First-principles data

According to r2SCAN meta-GGA, Mg on Zr's site in monoclinic ZrO2 (P21/c) (charge -2, C1 symmetry) has an interatomic distance d_Mg–O from the defect Mg, averaged over 2 adjacent O atoms of 2.058 Å and a total spin magnetic moment of 0 Bohr magnetons.